First-principles data

monoclinic HfO2 with a fluorinated (001) face carrying bridging fluorine at an areal density of 7.6 nm⁻², O atom (bonded to Ru; one of 3 alike) of intact adsorbed RuO4, adsorption density 0.95 nm⁻²
functional: r2SCAN on r2SCAN+rVV10 geometries
remark: one of several forms of this termination; the surface is metastable, as it has a lower form; less sure, as electrons probably drifted into a level that the hole pulls down
final-state partial charge on O from Bader analysis, including the charge of the core hole: -0.35 e
ΔN_Bader of the adsorbate (core-hole state minus ground state, overestimates charge transfer): 0.49